Computed values

Within RPBE//rev-vdW-DF2, atomic Br adsorbed on Si-terminated hexagonal MoSi2(10-11) (remark: the same calculation in rev-vdW-DF2 missed its lab check on binding energies; the surface itself rearranges) is found to have a harmonic free energy of adsorption at 10 Pa (200 °C) of -1.52 eV, a harmonic free energy of adsorption at 10 Pa (300 °C) of -1.31 eV and a harmonic free energy of adsorption at 10 Pa (400 °C) of -1.10 eV. Within RPBE//rev-vdW-DF2, Ru(CH3C(CH)C(CH2)CH3) adsorbed on Ru(0001) (remark: the same calculation in rev-vdW-DF2 missed its lab check) is found to have a formation energy (against Ru(s), CH4(g) and H2(g)) of 7.29 eV. The reaction AlH* + F* + SiH4(g) → AlH2* + SiH3F(g) at a top Al atom (originally bonded to 3 F and 3 O) on fluorine-passivated α-Al2O3(0001) with 10.2 fluorine atoms per nm² (rebuilt surface structure, A_cell = 1.37 nm²) was studied in rev-vdW-DF2//r2SCAN+rVV10 (remark: not checked against measurements; a state may be metastable; the starting site has a lower form; the surface has many rebuilt forms, and lower ones may exist), where its reaction energy of the ligand's uptake equals 1.40 eV. An O atom (bonded to 1 In and 3 Ga; to 1 In and 2 Ga without the defect; 2.52 Å from the defect) at an O vacancy holding two H (charge 0; as two H on metals; the missing O was bonded to 1 Ga and 3 Zn; nearest metals Zn at 1.7 Å, Zn at 1.9 Å, Zn at 1.9 Å, Ga at 2.4 Å and In at 3.5 Å) in amorphous mixed oxide of indium, gallium and zinc in the atomic proportions 1:2:1 was studied in r2SCAN meta-GGA (remark: not checked against measurements; a learned potential made the glass; includes a lasting rearrangement of the glass; with the core hole its sign may differ), where its initial-state O 1s binding-energy shift (relative to its element's mean in the defect-free film) equals -0.49 eV and its initial-state O 1s binding-energy shift (relative to the same atom without the defect) equals -0.07 eV. Within transition-state theory on RPBE//r2SCAN+rVV10, the reaction SiH2Cl* → SiH2* + Cl* (decomposition of an adsorbed fragment; the group's Cl moves to a surface Si atom that is three or more bonds from its site, and its Si atom bonds to a surface Si atom that is two bonds from its site) at the two atoms of one dimer (Si-SiH2Cl and Si-Cl) on otherwise clean Si(001) surface in its 2×1 reconstruction under −1.5% in-plane strain (A = 2.29 nm² per surface cell) (remark: r2SCAN+rVV10 missed its lab check on barriers; a state with two lone dangling bonds may have a lower, spin-polarized form) is found to have a log10 of the rate constant of crossing the barrier in s⁻¹ (400 °C) of 6.1, a log10 of the rate constant of crossing the barrier in s⁻¹ (600 °C) of 7.4, a log10 of the rate constant of crossing the barrier in s⁻¹ (800 °C) of 8.2 and a log10 of the rate constant of crossing the barrier in s⁻¹ (1000 °C) of 8.7. the reaction MoO2F2* → MoOF2* + O* on Mo(110) was studied in harmonic transition-state theory on RPBE//rev-vdW-DF2 (remark: it probably has a faster way to split), where its log10 of the forward rate constant in s⁻¹ (200 °C) equals 10.8, its log10 of the forward rate constant in s⁻¹ (300 °C) equals 11.2, its log10 of the forward rate constant in s⁻¹ (400 °C) equals 11.4, its log10 of the backward rate constant in s⁻¹ (300 °C, per site at unit coverages) equals 7.5 and its log10 of the reaction probability per collision from the gas (300 °C) equals 0.0. Within transition-state theory on PBE0-D3(BJ), the gas-phase reaction Ge(OtBu)4 + HF → GeF(OtBu)3 + tBuOH (remark: not checked against measurements; the barrier from the reactants' complex may be much higher) is found to have a log10 of the rate per molecule in s⁻¹ under 100 Pa of the co-reactant (200 °C) of -1.8, a log10 of the rate per molecule in s⁻¹ under 100 Pa of the co-reactant (300 °C) of -1.1 and a log10 of the rate per molecule in s⁻¹ under 100 Pa of the co-reactant (400 °C) of -0.5. The band of the Ga-O stretch of OH bonded to Ga (the 3rd highest in wavenumber of 3 such; 2 modes per cell) on hydroxylated β-Ga2O3(010) surface with 5.8 terminal and 5.8 bridging OH groups per nm² (in-plane cell area of 1.4 nm²) was studied in r2SCAN+rVV10 (remark: not checked against measurements; noisy force constants), where its infrared intensity (per cell, field normal to the surface) equals 8.7 km/mol. an isolated pair of neutral Sc and Rh atoms (lowest electronic state found, the interaction energy over the bare nuclei's repulsion) was studied in scalar-relativistic r2SCAN (remark: not checked against measurements), where its screening function (0.6 Å apart) equals 0.0410, its screening function (0.7 Å apart) equals 0.0272, its screening function (0.8 Å apart) equals 0.0176, its screening function (0.9 Å apart) equals 0.0115, its screening function (1 Å apart) equals 0.00755 and its screening function (1.1 Å apart) equals 0.00490. Within r2SCAN+rVV10, InMe3 adsorbed on hydroxylated hexagonal La2O3(0001), with 10.0 OH per nm² (coverage 0.83 per nm², intact) (remark: one of several forms of this termination; the surface is metastable, as it has a lower form; a bond of the surface opens) is found to have a deformation energy of the surface of 0.24 eV, a deformation energy of the adsorbate of 0.22 eV, an interaction energy of the deformed adsorbate and surface of -2.07 eV and a nonlocal dispersion term of the adsorption energy of -0.36 eV. Within CCSD(T)//ωB97X-D3(BJ), the electron-induced loss of a singly charged iodine cation from gas-phase SnH2I2 leaving neutral SnH2I and 2 free electrons (remark: not checked against measurements) is found to have a thermochemical threshold energy at 0 K of 12.87 eV. Within DD-r2SCAN, Sb on N's site in β-Si3N4 (space group P63/m) (on the N site with 3 Si neighbours at a mean 1.74 Å, net spin 1 μB at charge +3 and 0 μB at charge +2, in a metastable form at charge +2) (remark: it has rearranged away from the named sites; such values missed their lab check) is found to have an emission width at 0 K (electron capture at charge +3) of 0.53 eV. Acetylacetone (enol) adsorbed on bare (0001) face of cobalt (A = 0.84 nm² per cell) was studied in optB88-vdW//r2SCAN+rVV10 (remark: not checked against measurements), where its molecular adsorption energy (negative if bound) equals -1.00 eV. Within r2SCAN meta-GGA, diffusion of the interstitial H along the Σ9 (221)[1-10] symmetric tilt grain boundary in CsCl-type NiAl (remark: not checked against measurements) is found to have a migration barrier (along [1-10]) of 0.40 eV, a migration barrier (along [11-4]) of 0.71 eV, a migration barrier in the easiest direction minus the bulk's of -0.15 eV and a migration barrier in the easiest direction minus the bulk's, plus the segregation energy of -0.72 eV. Within HSE06 on r2SCAN geometries, an O atom (neighbours Ga at 1.90 Å (which has 3 O), Zn at 1.97 Å (4 O), Zn at 2.09 Å (5 O), Zn at 2.20 Å (4 O); 2.43 Å from the defect) at an O vacancy holding one H (charge 0; as H on metal; the missing O was bonded to 1 Ga and 2 Zn; nearest metals Ga at 1.7 Å, Zn at 1.8 Å, Zn at 2.2 Å, Zn at 2.6 Å and Ga at 3.2 Å) in amorphous In-Ga-Zn oxide (In:Ga:Zn = 1:3:6) (remark: a learned potential made the glass; this form is never the stable one in HSE06) is found to have a net s spin on the atom (in its PAW sphere) of 0.001 electrons and a net p spin on the atom (in its PAW sphere) of 0.032 electrons. a Ni cluster with 5 atoms on θ-TaN(0001), the next N sites being fully occupied by NH (lowest-energy isomer identified, without surface reaction) was studied in DFT (PBEsol) (remark: the same calculation in r2SCAN+rVV10 missed its lab check; a much lower form may have been missed; rests on an intact structure that is metastable against reacting with the surface; an idealized termination), where its binding energy per atom against isolated adatoms (positive if bound) equals 0.18 eV, its energy to detach one atom as an isolated adatom equals -0.26 eV, its energy per atom relative to the bulk metal equals 2.00 eV, its binding energy per atom against free atoms (positive if bound) equals 3.46 eV and its energy to split into adsorbed clusters of 3 and 2 atoms equals 1.76 eV. The reaction O-[C4H12NSi]* + HfCp(NMe2)3 → O-Hf(C5H5)(NMe2)2* + [C4H12NSi]NMe2 (HfCp(NMe2)3 = (cyclopentadienyl)tris(dimethylamido)hafnium) at a full inhibitor layer of bis(dimethylamino)dimethylsilane (bound by SiMe2(NMe2)2 + H* → SiC4H12N* + C2H7N; 1.7 per nm²) on amorphous HfO2 with 6.7 OH per nm² (1.19 nm² cell) was studied in ωB97M-V//r2SCAN+rVV10 (remark: not checked against measurements; one patch of a glass that a learned potential made; other bonds change too), where its reaction energy (from the separated reactants to the adsorbed products) equals -0.56 eV and its reaction energy (from the separated reactants to the separated products) equals -0.08 eV. transfer of one Cl atom from adsorbed cyclo[CH(SiCl2)CHCHCHCH] to the surface, giving cyclo[CH(SiCl)CHCHCHCH]*, on the silicon-terminated (111) facet of NiSi2 was studied in RPBE//rev-vdW-DF2 (remark: not checked against measurements), where its reaction energy (each species adsorbed separately) equals 0.04 eV. Within r2SCAN+rVV10, a C atom (in a molecule with no bond to the surface; bonded to 2 H, N and C; one of 8 alike) of intact adsorbed Hf(NEt2)4 on α-cristobalite SiO2(101) with 4.9 single silanols per nm² (coverage 0.61 per nm²) (remark: at best metastable, as a reacted form is lower) is found to have a shortest bond length C-H of 1.09 Å, a longest bond length C-H of 1.10 Å, a bond length C-N of 1.46 Å, a bond length C-C of 1.53 Å and a height above the adsorbate-free surface's top heavy atom of 6.2 Å. a zero-bias junction of w-AlN(0001) with Co-terminated CoSi2(001) on both sides (film thickness 8 cation planes, fluorite CoSi2 electrodes strained to the film, sharp interfaces, single domain) was studied in RPBE on r2SCAN+rVV10 geometries (remark: not checked against measurements; an electrode reconstructed), where its out-of-plane electric field in the film (negative if it opposes the polarization) equals -7.5 MV/cm. Within B2GP-PLYP-D3(BJ)//ωB97X-D3(BJ), gas-phase negative ion formation via e⁻ + NiHBr → NiBr + H⁻ (remark: not checked against measurements) is found to have a thermochemical threshold energy at 0 K of 1.27 eV. Within PBE0-D3(BJ)/SMD//B3LYP-D4, the aqueous cleavage of the Si-N bond of Si(NH2)3-NHSiH3 (a cluster model of silicon nitride) by NH3 (3 further explicit waters, etchant at 1 mol/L, associative path) (remark: this method missed its lab check) is found to have a Gibbs energy of the reactant complex relative to the separated reactants (25 °C) of 15.2 kJ/mol, a Gibbs energy of the first transition state relative to the separated reactants (Si-N forms, 25 °C) of 52.3 kJ/mol, a Gibbs energy of the first intermediate relative to the separated reactants (adduct, 25 °C) of 48.5 kJ/mol, a Gibbs energy of the second intermediate relative to the separated reactants (adduct, 25 °C) of 87.4 kJ/mol, a Gibbs energy of the third transition state relative to the separated reactants (Si-N breaks and H transfer, 25 °C) of 98.1 kJ/mol and a Gibbs energy of the product complex relative to the separated reactants (25 °C) of 17.0 kJ/mol. A Ni self-interstitial in Al3Ni (space group Pnma) was studied in r2SCAN meta-GGA (remark: not checked against measurements), where its effective formation energy (stoichiometric crystal at 300 °C) equals 1.17 eV. Within HSE06 on r2SCAN geometries, 3C-SiC (F-43m) with Sn on 3.12% of the C sites (1.5×10²¹ cm⁻³) (periodic array of neutral dopants, at the undoped r2SCAN lattice, no spin-orbit coupling) (remark: not checked against measurements) is found to have a shift on doping of the lowest level into which the conduction band edge splits of -0.307 eV, a spectral weight of the lowest level into which the conduction band edge splits of 31 %, a shift on doping of the second-lowest level into which the conduction band edge splits of 0.104 eV and a spectral weight of the second-lowest level into which the conduction band edge splits of 65 %. Within r2SCAN+rVV10, an isolated slab with 6 metal-atom layers built from bulk ferroelectric Pca21 Hf0.5Zr0.5O2 in the (100) orientation ([001] polar axis, Hf and Zr on alternating atomic planes, HCl adsorbed on both surfaces at 2 per 26 Å² each) (remark: not checked against measurements) is found to have a mean bond length in cation layer 1 (counted from the polarization's positive face) of 2.174 Å, a mean bond length in cation layer 2 (counted from the polarization's positive face) of 2.133 Å, a mean bond length in cation layer 3 (counted from the polarization's positive face) of 2.136 Å, a mean bond length in cation layer 4 (counted from the polarization's positive face) of 2.136 Å, a mean bond length in cation layer 5 (counted from the polarization's positive face) of 2.134 Å and a mean bond length in cation layer 6 (counted from the polarization's positive face) of 2.178 Å. the dissociation of adsorbed Al(CH3O)(CH3) into adsorbed Al(CH3) and CH3O on the Al-terminated Al3Ta(110) surface was studied in harmonic transition-state theory on rev-vdW-DF2 (remark: this method missed its lab check on barriers), where its log10 of the forward rate constant in s⁻¹ (200 °C) equals 4.1, its log10 of the forward rate constant in s⁻¹ (300 °C) equals 5.5, its log10 of the forward rate constant in s⁻¹ (400 °C) equals 6.5 and its log10 of the backward rate constant in s⁻¹ (300 °C, per site at unit coverages) equals 10.6. Within HSE06 on r2SCAN geometries, an O atom (bonded to 1 In, 1 Ga and 1 Zn; 3.53 Å from the defect) at an O vacancy holding one H (charge -1; as H on metal; the missing O was bonded to 2 In and 1 Ga; nearest metals Ga at 1.8 Å, In at 2.2 Å, In at 2.2 Å, Ga at 3.4 Å and In at 3.5 Å) in amorphous In-Ga-Zn oxide (In:Ga:Zn = 2:3:1) (remark: such values missed their lab check; a learned potential made the glass; it may ionize in a larger cell; metals trap two of the electrons, and in HSE06 such forms are almost never as stable as charge +1; includes a lasting rearrangement of the glass; the sign means little, as η is near 1) is found to have a quadrupole coupling C_Q of ¹⁷O of 4.09 MHz. Within transition-state theory on rev-vdW-DF2//r2SCAN+rVV10, tetrakis(dimethylamido)hafnium adsorbed on a full inhibitor layer of 3-hexyne (bound by hexyne → C6H9* + ½ H2; 3.0 per nm²), less one molecule per cell, on bare (111) face of platinum (1.67 nm² periodic slab, gas held at 10 Pa) (remark: not checked against measurements; with estimated vibrations) is found to have a log10 of the equilibrium fractional coverage by the intact molecule, ignoring reactions (250 °C) of -7.5. The reaction Ru(EtCp)2 → C14H17Ru* + H* (by C-H scission; Ru(EtCp)2 = bis(ethylcyclopentadienyl)ruthenium) at a full inhibitor layer of butylphosphonic acid (bound by BuPO3H2 → PC4H10O3* + ½ H2; 5.4 per nm²), less one molecule per cell, on bare (111) face of copper (1.48 nm² periodic slab, gas held at 10 Pa) was studied in transition-state theory on optB88-vdW//r2SCAN+rVV10 (remark: not checked against measurements; an unconfirmed saddle; the inhibitors move aside, over an unknown barrier; the reference layer relaxed to a lower form; with estimated vibrations), where its Arrhenius activation energy of the reaction from the adsorbed state (250 °C) equals 2.64 eV, its log10 of the rate constant of the reaction from the adsorbed state in s⁻¹ (250 °C) equals -11.5, its log10 of the reverse rate constant in s⁻¹ (250 °C) equals 10.2 and its log10 of the reaction probability per collision (250 °C) equals -24.2. the Σ27 (115)[1-10] symmetric tilt grain boundary in fcc Al was studied in r2SCAN meta-GGA (remark: not checked against measurements), where its work of separation equals 1.70 J/m². Within r2SCAN meta-GGA, a N atom occupying an O lattice site in rhombohedral lanthanum aluminium oxide (in the q = +3 charge state) is found to have a Bader charge of O (one atom 3.4 Å from the defect's centre) of -1.58 e and a Bader charge of O (one atom 4.4 Å from the defect's centre) of -1.57 e. Within r2SCAN+rVV10, (Li, Zr)-codoped w-GaN with Li on 4.17% and Zr on 8.33% of cation sites (stress-free, one Ga42Zr4Li2N48 SQS, homogeneous ferroelectric reversal along the path through the layered-hexagonal nonpolar reference) is found to have a volume per cation site (at the transition state) of 22.70 Å³, a c/a ratio (at the transition state) of 1.398 and a calculated band gap (at the transition state) of 1.68 eV.